Cs2RbBiF6(100) slab (space group #225), outermost layer half a layer of Cs, subsurface F, from the bulk band edges
functional: r2SCAN
valence band maximum below the vacuum level: 4.96 eV